First-principles data

1. nitrided SiO2 on Si(001), Si atom (bonded to 1 O at 1.64 Å and 3 Si at 2.35 to 2.41 Å; bonded to the added O; 1.3 Å into the Si from the interface) at a Si dangling bond (backed by three Si) with added OH (charge 0; 0.1 Å into the Si from the interface) in a stack: r2SCAN ΔSCF on HSE06 geometries (remark: atoms' shifts narrowly missed their lab check; one small model of the interface; the frozen core made Si's shifts 12% too large in test molecules) Si 2p BE shift vs. the same atom without the defect 0.64 eV
2. HfO2/SiO2/Si(001), Si atom (bonded to 3 O at 1.60 to 1.80 Å and 1 Hf at 3.02 Å; 1.2 Å from the defect's centre; 0.3 Å into the amorphous HfO2 from the SiO2/HfO2 interface nearest the channel's upper face) at an O vacancy (charge 0; 0.1 Å into the amorphous SiO2 from the SiO2/HfO2 interface nearest the channel's upper face) in a stack: HSE06 ΔSCF (remark: atoms' shifts narrowly missed their lab check; one small model of the interface; the frozen core made Si's shifts 12% too large in test molecules) Si 2p BE shift vs. the same atom without the defect -1.00 eV